an extra Mo atom in amorphous Ta4N (relaxed from the largest voids, mean over sites) was studied in RPBE on r²SCAN geometries (remark: the same calculation in r2SCAN missed its lab check; a learned potential made the glass; other atoms move most in some hops; single hops understate the barrier to diffusion), where its barrier of the easiest single hop equals 1.94 eV and its solution energy at the easiest hop's saddle (against bulk Mo) equals 2.35 eV.
Within DFT (r2SCAN), Co migration by the vacancy mechanism in W (space group Im-3m) (on W's site, paired with a vacancy of W) is found to have a Bader charge of Co (at the transition state) of -0.21 e, a magnetic moment of Co (at the transition state) of 1.74 μB, a relaxation volume (at the transition state) of -8.5 Å³ and a shortest Co-W distance (at the transition state) of 2.66 Å.
Within RPBE + defect scattering theory, a Ta substitutional on Mo (Ta_Mo) in MoSi2 (space group No. 139) (remark: not checked against measurements; only the initial slope, as a whole at.% may add far less; may not be converged with the cell's size) is found to have a residual resistivity in the dilute limit (averaged over directions) of 25.4 μΩ cm per at.%.
Within r²SCAN+rVV10, a free-standing β-Ga2O3 (-201) slab (C2/m phase) with 6 cation layers (Miller indices referred to a 12.2 × 3.0 × 5.8 Å cell, 2×1 surface cell, 2 H2O adsorbed per 45 Å² cell on each surface) (remark: not checked against measurements) is found to have an energy relative to the bulk β (C2/m) phase and free H2O at 0 K of 29.8 meV per cation.
The recoil ejection of AlF from the surface of fluorinated α-Al2O3(0001), with 5.1 terminal F and 5.1 bridging F per nm² (kick along the outward normal to the group AlF as a whole, which has 2 Al-O and 1 Al-F bonds to the surface and whose Al lies 1.61 Å below the highest atom, 1.37 nm² cell at 0 K, one trajectory after a recoil of 14.15 eV) was studied in r²SCAN molecular dynamics, where its gain in potential energy (at 7.04 fs) equals 1.80 eV, its gain in potential energy (at 14.48 fs) equals 4.87 eV, its gain in potential energy (at 23.37 fs) equals 7.97 eV, its gain in potential energy (at 37.62 fs) equals 9.89 eV, its gain in potential energy (at 50.63 fs) equals 10.59 eV and its gain in potential energy (at 66.79 fs) equals 11.05 eV.
the surface reaction Rh(CH2CHCH)(CO)2_ads → Rh(CO)2_ads + CH2CHCH_ads over Rh(111) was studied in rev-vdW-DF2 (remark: DFT didn't follow the whole path), where its Rh-C distance in the transition state (breaking bond) equals 3.49 Å, its magnitude of the transition state's imaginary frequency (rigid slab) equals 79 cm-1, its net Bader charge on the adsorbate in the transition state equals -0.57 e and its zero-point correction to the forward barrier equals -0.07 eV.
Within transition-state theory on rev-vdW-DF2//r²SCAN+rVV10, the reaction C2H3O2* + H* → AcOH at a full inhibitor layer of acetic acid (bound by AcOH + NH2* → C2H3O2* + NH3; 4.3 per nm²) on amorphous Si3N4 surface with 4.3 NH2 nm⁻² and 4.3 NH nm⁻² (1.16 nm² supercell) (remark: r2SCAN+rVV10 missed its lab check on layers' densities and losses; a higher saddle may lie on the way; its edge-sharing tetrahedra may be unusually reactive; one patch of a glass that a learned potential made; the loss may only thin the layer; the saddle may be that of another motion; the slab has a lower form) is found to have a log10 of the net rate per site in s⁻¹, ignoring competing reactions (150 °C) of -26.7, a log10 of the net rate per site in s⁻¹, ignoring competing reactions (250 °C) of -18.1, a log10 of the net rate per site in s⁻¹, ignoring competing reactions (350 °C) of -12.3 and a log10 of the net rate per site in s⁻¹, ignoring competing reactions (450 °C) of -8.2.
Within transition-state theory with Eckart tunneling on ωB97M-V//ωB97X-D3(BJ), the gas-phase ligand exchange Rh(C2H4)2Cp + Al(CH3)3 → Rh(C2H4)2(CH3) + Al(CH3)2Cp (remark: not checked against measurements) is found to have a log10 of the reaction probability per collision (100 °C, high-pressure limit) of -19.1, a log10 of the reaction probability per collision (200 °C, high-pressure limit) of -16.6, a log10 of the reaction probability per collision (300 °C, high-pressure limit) of -14.9 and a log10 of the reaction probability per collision (400 °C, high-pressure limit) of -13.7.
Ru(C11H16N)2 in solid form (molecular crystal, space group P21212, 2 formula units per primitive cell, hypothetical packing copied from the Fe analogue) was studied in r²SCAN-D4//rev-vdW-DF2 (remark: the same calculation in rev-vdW-DF2 missed its lab check on differences between like compounds), where its static sublimation energy (no vibrations) equals 116.1 kJ/mol, its sublimation enthalpy at 298 K (estimated as the static energy minus 2RT) equals 111.1 kJ/mol and its D4 dispersion part of the static sublimation energy equals 82.6 kJ/mol.
the gas-phase reaction HfEt(OMe)3 → Hf(OMe)3 + Et was studied in a collision-limit estimate on r²SCAN-D4//PBE0-D3(BJ) (remark: not checked against measurements), where its log10 of an upper bound on the high-pressure rate constant in s⁻¹ (200 °C) equals -8.8, its log10 of an upper bound on the high-pressure rate constant in s⁻¹ (300 °C) equals -3.6 and its log10 of an upper bound on the high-pressure rate constant in s⁻¹ (400 °C) equals 0.1.
The band of the wag of NH2 bonded to Si (mixed with the Si-N stretch of NH2 bonded to Si; 2 modes per cell) at the reacting site after the step N-H* + HfCl4 → N-HfCl3* + HCl on low-cristobalite SiO2(101) (NH2 coverage: 4.9 nm⁻²) (cell area 1.6 nm²) was studied in HSE06-D3(BJ) (remark: such values missed their lab check in r2SCAN+rVV10; one of several forms of this termination; the product may have lower forms; less sure, as it couples to atoms that were held), where its harmonic wavenumber (intensity-weighted mean) equals 613 cm-1.
Within RPBE on rescaled r²SCAN geometries, an isolated [110] nanowire with a diameter of 0.58 nm, made of WSi2 (space group No. 139) (9 atoms per unit cell, composition W3Si6, T = 300 K, transport along the wire axis) (remark: not checked against measurements; partly reconstructed from the ideal cut) is found to have a ballistic conductance (Fermi level shifted by -0.2 eV) of 1.76 G₀, a ballistic conductance (Fermi level shifted by -0.1 eV) of 2.41 G₀, a ballistic conductance (Fermi level shifted by +0.1 eV) of 4.50 G₀ and a ballistic conductance (Fermi level shifted by +0.2 eV) of 4.01 G₀.